DFT results

RbIF6 (space group R-3) was studied in PBEsol (remark: doubtful), where its hole mass (harmonic mean over directions) equals 5.601 m_e.